Simulation summary

[DFT-r2SCAN] alpha-quartz O2Si, As_Si center, charge state +1: average Bader charge of 4 O atoms 1.7 Å from the defect center = -1.32 e, average Bader charge of 4 Si atoms 3.1 Å from the defect center = 3.23 e, average Bader charge of 4 O atoms 3.5 Å from the defect center = -1.61 e, average Bader charge of 2 O atoms 3.6 Å from the defect center = -1.62 e, Q_O (Bader, single atom at r = 3.9 Å from the defect centre) = -1.61 e
[rev-vdW-DF2] the reaction Ta(NH2)Cl3* → Ta(HCl)(NH)Cl2* on N-terminated ε-TaN(10-11) (remark: this method puts whole depositions too far uphill): reaction energy at infinite separation of the adsorbed species = 1.17 eV
[scalar-relativistic r2SCAN] single gas-phase pair of neutral Cu and Sn atoms, lowest state identified, negative values mean the tin end is negative: electric dipole moment μ(r = 1.3 Å) = 0.31 D, electric dipole moment μ(r = 1.4 Å) = 0.05 D, electric dipole moment μ(r = 1.5 Å) = -0.25 D, electric dipole moment μ(r = 1.6 Å) = -0.33 D, electric dipole moment μ(r = 1.8 Å) = -0.65 D, electric dipole moment μ(r = 2 Å) = -0.77 D
[optB88-vdW//rev-vdW-DF2] adsorbed CHC on the Ru/Si-terminated (110) surface of CsCl-type RuSi, 0.97 nm² of surface per periodic cell (remark: not checked against measurements): E_f per adsorbate at 1.0 nm⁻² (average, referenced to CH4(g) and H2(g)) = 3.30 eV, E_f per adsorbate at 2.1 nm⁻² (average, referenced to CH4(g) and H2(g)) = 3.24 eV, E_f per adsorbate at 4.1 nm⁻² (average, referenced to CH4(g) and H2(g)) = 3.23 eV, E_f per adsorbate at 5.1 nm⁻² (average, referenced to CH4(g) and H2(g)) = 3.40 eV, E_f per adsorbate at 6.2 nm⁻² (average, referenced to CH4(g) and H2(g)) = 3.60 eV, E_f per adsorbate at 7.2 nm⁻² (average, referenced to CH4(g) and H2(g)) = 3.69 eV
[HSE06//r2SCAN+rVV10] initially bare Ge(100), with buckled dimers (p(2×2)), after adsorbing 6.3 O per nm², 1.28 nm² cell (remark: a rebuilt layer, which a real surface needn't reach; r2SCAN+rVV10 missed its lab check on level shifts): valence band edge of the slab, referenced to the vacuum level = -5.65 eV, conduction band minimum of the slab relative to vacuum = -4.97 eV
[ωB97X-D3(BJ)] an intermediate of the gas-phase ligand exchange GaF3 + BH3 → GaHF2 + BH2F, singlet, with both the old and the new bonds: r_B–F (bond formed during the reaction) = 1.52 angstrom, Mayer bond order (MBO) of the B–F bond created during the reaction = 0.64
[DFT-r2SCAN] amorphous In-Ga-O (In:Ga = 1:2) containing one interstitial O2 molecule, void-adjacent site where it sits as triplet O2 in charge state 0, neither O bonded to a metal (remark: a learned potential made the glass; not checked against measurements, and a related check on crystals missed; one site in one model; includes a lasting rearrangement of the glass): (−2/0) CTL below the CBM = 0.85 eV, (−2/−1) CTL below the CBM = 0.72 eV
[scalar-relativistic r2SCAN] single gas-phase pair of neutral N and O atoms, pair potential normalized to the Coulomb repulsion of the bare nuclei, lowest electronic state obtained (remark: not checked against measurements): screening function Φ(R = 0.25 Å) = 0.268, screening function Φ(R = 0.3 Å) = 0.223, screening function Φ(R = 0.35 Å) = 0.186, screening function Φ(R = 0.4 Å) = 0.151, screening function Φ(R = 0.45 Å) = 0.119, screening function Φ(R = 0.5 Å) = 0.0915
[PBEsol on HSE06 geometries] diamond cubic Si, Ni_Si center, charge -2, spin 1, about C3v symmetry, nucleus: Si with 4 Si at 2.35 to 2.36 Å, 6.02 Å from the atom with the most spin, mean of 3 alike: spin-up minus spin-down electron count in the atom's Voronoi cell = 0.013 electrons
[optB88-vdW//r2SCAN+rVV10] bare Ru(0001), reaction MoO2Cl2 → MoOCl2* + O* at a full inhibitor layer of trimethoxy(propyl)silane (bound by Si(nPr)(OMe)3 → SiC6H15O3* + ½ H2; 1.9 per nm²), 1.57 nm² cell (remark: not checked against measurements; the inhibitors move aside, over an unknown barrier; the top may be a constrained point on the way into the layer): transition-state level, with the zero of energy at the separated reactants = -0.68 eV, shift of the transition-state energy by the inhibitor, inhibited less uninhibited surface, each at its best site = 1.79 eV
[r2SCAN+rVV10] free-standing (101) slab of nonpolar orthorhombic (Pbcn) ZrO2 with 3 cation layers, bare slab, Miller indices for a 5.0 × 5.6 × 5.2 Å cell (remark: not checked against measurements; the Pbcn crystal isn't quite a minimum; the film left that phase as it relaxed, and what it became depends on the search): excess normal force per unit width per face along the 5.62 Å cell edge (positive in tension) = 0.51 N/m, half the slab's total excess 2D stress perpendicular to the 5.62 Å lattice vector (tensile positive) = 4.92 N/m, excess shear stress abs(σ12) per slab surface (axis 1 along the 5.62 Å lattice vector) = 0.08 N/m
[ωB97X-D3(BJ)] entrance-channel complex of the gas-phase Rh(CH2CHCH2)3 + AlH3 → RhH(CH2CHCH2)2 + AlH2(CH2CHCH2) exchange reaction, multiplicity = 1: r_Al–C (bond formed during the reaction) = 2.88 angstrom, Mayer bond order (MBO) of the Al–C bond created during the reaction = 0.06
[HSE06 on r2SCAN geometries] amorphous In-Ga oxide (In:Ga = 2:1), O atom (bonded to 2 In and 1 Ga; 2.46 Å from the defect) at an O vacancy holding two H (charge 0; as two H on metals; the missing O was bonded to 3 In and 1 Ga; nearest metals Ga at 1.9 Å, In at 2.2 Å, In at 2.3 Å, In at 2.5 Å and In at 3.4 Å) (remark: such values missed their lab check; a learned potential made the glass): ¹⁷O quadrupole coupling C_Q (eQV_zz/h) = 4.07 MHz
[ωB97M-V//ωB97X-D3(BJ)] gaseous BCl2(AsH3), name: (arsine)dichloroboron: cation relaxation energy (E_relaxed − E_neutral geometry) = -0.60 eV, anion relaxation energy (E_relaxed − E_neutral geometry) = -0.96 eV
[r2SCAN+rVV10] amorphous-phase MgSiO3, reaction Si-O + NH3 → Si-NH2 + H-O of one molecule with one Si-O bond, at one 1.56 Å bond picked for a low transition state and for a low product, with the attacked Si bonded to 4 O, and the leaving O to 1 Si and 1 Mg at an angle of 135° to the bond (remark: this method missed its lab check on reaction energies; a learned potential made the glass; other bonds change too; the search is unsure in glasses with a metal; the attacked bond doesn't fully break): free energy change of the reaction at 25 °C with every gaseous species at 1 bar = 0.44 eV, free energy change of the reaction at 400 °C with every gaseous species at 1 bar = 1.09 eV, free energy change of the reaction at 900 °C with every gaseous species at 1 bar = 1.92 eV
[RPBE//rev-vdW-DF2] Ti(N(CH3)2)2Cl2 adsorbed on Al-terminated γ-TiAl(110) (remark: the same calculation in rev-vdW-DF2 missed its lab check): energy of adsorption (negative = exothermic) = -0.43 eV, formation energy relative to Ti(s), CH4(g), NH3(g), HCl(g) and H2(g) = 0.61 eV
[RPBE//rev-vdW-DF2] Mo5Si3 (I4/mcm), (100) surface, outer planes as cut: Si2/Mo2/Mo2/Si2 at depths of 0.0/0.6/1.0/1.6 Å, axes: 9.7 × 9.7 × 4.9 Å (remark: not checked against measurements): surface energy γ (at mid-range chemical potentials) = 2.16 J m-2
[ωB97X-D3(BJ)] transition state of the gas-phase protolysis Pt(acac)2 + N2H4 → Pt(NH2NH)(acac) + Hacac, singlet path; Hacac: acetylacetone (enol), acac: acetylacetonate: r_Pt–O (breaking bond) = 2.02 angstrom, Mayer bond index of the breaking Pt···O bond = 0.48, r_H–N (breaking bond) = 2.25 angstrom, Mayer bond index of the breaking H···N bond = 0.04, length of the forming Pt–N bond = 1.98 angstrom, BO_Mayer(Pt–N) of the forming bond = 0.96
[rev-vdW-DF2//r2SCAN+rVV10] otherwise H-terminated Si(001)-(2×1), reaction GeH3* + H* → GeH2* + H2(g) (elimination from an adsorbed fragment; the group's H leaves with the other site's H) at neighbouring atoms of two dimers in one row (Ge-GeH3 and Ge-H), cell cross-section 2.36 nm² parallel to the surface (remark: not checked against measurements): E_rxn to fully separated products = 0.71 eV, reaction energy, final state = products on the surface before desorption = 0.68 eV, E_des of the gaseous product = 0.03 eV
[ωB97M-V/C-PCM//B3LYP-D4] aqueous cleavage of the Si-C bond of Si(OH)3-CH2NH2 (a cluster model of a low-k film, as made or after a plasma) by OH⁻, 3 additional explicit H₂O, etchant at 1 mol L⁻¹, associative reaction path (remark: this method missed its lab check): ΔG(separated reactants → reactant complex) at 25 °C = -13.4 kJ mol⁻¹, Gibbs energy of activation Δ‡G for TS1 measured from the isolated reactants (formation of the Si-O bond, 25 °C) = 72.7 kJ mol⁻¹, ΔGIM relative to the sum of the isolated reactants (adduct intermediate, T = 25 °C) = 48.2 kJ mol⁻¹, Gibbs free energy of TS2 (Si–C bond cleavage with H transfer) relative to the separated reactants at 25 °C = 90.2 kJ mol⁻¹, G(product complex) − G(separated reactants) at 25 °C = -122.2 kJ mol⁻¹
[HISS] C (Fd-3m), Al on C's site, net spin 2 μB at charge +1 and 1 μB at charge 0 (remark: such values missed their lab check): vertical transition energy for radiative electron capture, initial charge state +1 = 5.55 eV, optical ionization energy (vertical) for hole detrapping from charge +1 = 0.47 eV
[rev-vdW-DF2//r2SCAN+rVV10] a-Ta2O5 with a surface OH coverage of 4.7 per nm², H2O adsorbed on a full inhibitor layer of butanethiol (bound by BuSH + OH* → C4H9S* + H2O; 3.1 per nm²), cell footprint 1.27 nm² (remark: r2SCAN+rVV10 missed its lab check on layers' densities and losses; one patch of a glass that a learned potential made; the slab has a lower form): adsorption energy for molecular (undissociated) adsorption, negative if favorable = -0.76 eV
[r2SCAN-D4//ωB97X-D3(BJ)] electron-induced dipolar dissociation of gaseous SiH2(CF3) into SiH2⁺ and CF3⁻ (remark: not checked against measurements): thermochemical threshold at 0 K = 10.13 eV
[r2SCAN ΔSCF on r2SCAN+rVV10 geometries] clean InP(110), C atom (in C3H9Si; bonded to 3 H and Si; one of 3 alike) of the adsorbed product of the step SiMe3(NMe2) → SiMe3* + NMe2*, coverage = 0.68/nm2 (remark: not checked against measurements; the product may have lower forms): C 1s core-level shift relative to C bonded to 3 H and one Si in gas-phase SiMe3(NMe2) = -0.83 eV, C 1s core-level shift in the initial-state approximation, referenced to C bonded to 3 H and Si in gaseous Me3SiNMe2 = 0.78 eV, electronic relaxation component of the C 1s core-electron binding energy (CEBE) shift from C coordinated by 3 H and one Si in gas-phase N,N-dimethyltrimethylsilylamine = -1.61 eV
[r2SCAN ΔSCF on r2SCAN+rVV10 geometries] amorphous Al2O3 surface at a coverage of 7.2 OH per nm², surface O atom (bonded to 3 Al, and to Zr of the adsorbate; 1.8 Å below the adsorbate-free surface's top heavy atom) beside intact adsorbed ZrCl4, coverage = 0.90/nm2 (remark: its lab check passed, but had no case like this; one small patch, and a learned potential made the glass; the surface is metastable, as it has a lower form; a bond of the surface opens): O 1s binding energy (referenced to the vacuum level of the adsorbate-free surface, calibrated to one measured line) = 535.93 eV, O 1s BE shift from the substrate signal = -0.11 eV, initial-state contribution to the O 1s core-level shift relative to the substrate peak = 0.13 eV, final-state relaxation term in BE(O 1s) − BE(substrate O 1s) = -0.24 eV
[DD-r2SCAN] wurtzite AlN (P63mc), Pt on Al's site, in its lowest form at each charge (remark: not checked against measurements): lowest principal value of the elastic dipole tensor for q = -1, EF = E_VBM (positive = expansive) = 5.7 eV, intermediate principal value of the elastic dipole tensor (positive = expansive) for charge state -1, Fermi level at the VBM = 13.8 eV, largest elastic dipole eigenvalue at charge -1, Fermi energy at the valence-band maximum (positive if the lattice expands) = 19.0 eV
[rev-vdW-DF2] SiH2Br* on Mo(110) (remark: this method missed its lab check; some starts fell apart, so it may be short-lived): formation energy relative to SiH4(g), HBr(g) and H2(g) = -2.99 eV
[optB88-vdW//r2SCAN+rVV10] clean TiN(100), reaction [C2H2N3]* + MoO2Cl2 → Cl* + [C2H2N3]MoO2Cl* at a full inhibitor layer of 1,2,4-triazole (bound by triazole → C2H2N3* + ½ H2; 5.6 per nm²), less one molecule per cell,, cell footprint 1.78 nm² (remark: not checked against measurements; in the adsorbed product the ligand only bridges to the surface): ΔE, separated reactants → adsorbed products = -2.22 eV
[rev-vdW-DF2] Si-terminated IrSi(011) slab (axes b < a < c) carrying adsorbed SiCl2N(CH3)2: net Bader charge of the adsorbate = 0.12 e, Δφ on adsorption at 1.57 nm² per adsorbate = -0.48 eV, highest harmonic vibrational frequency of the adsorbate = 3035 cm-1
[HSE06 on r2SCAN geometries] amorphous InGaZnO_x (In/Ga/Zn molar ratio 3/1/1), O atom (bonded to 3 In and 1 Ga; 2.91 Å from the defect) at interstitial H (charge -1; as a hydroxyl; nearest metals In at 2.4 Å, In at 2.5 Å, In at 2.9 Å, Ga at 2.9 Å and Ga at 3.3 Å) (remark: such values missed their lab check; a learned potential made the glass; metals trap two of the electrons, and in HSE06 such forms are almost never as stable as charge +1): ¹⁷O quadrupole coupling C_Q (eQV_zz/h) = -3.27 MHz
[CCSD(T)//PBE0-D3(BJ)] gas-phase reaction CH3CH(CH3)NCHCHO → CH3CHCH2 + NHCHCHO (remark: not checked against measurements): molar reaction enthalpy at 298 K = 94.2 kJ mol⁻¹
[HSE06 on r2SCAN geometries] InGaZnO4 with an amorphous structure, O atom (bonded to 3 In; 1.83 Å from the defect) at interstitial H (charge -1; as a hydroxyl; nearest metals Ga at 2.5 Å, In at 2.7 Å, In at 2.9 Å, In at 2.9 Å and Zn at 3.0 Å) (remark: such values missed their lab check; a learned potential made the glass; it may ionize in a larger cell; metals trap two of the electrons, and in HSE06 such forms are almost never as stable as charge +1; includes a lasting rearrangement of the glass): ¹⁷O quadrupole coupling C_Q (eQV_zz/h) = 4.03 MHz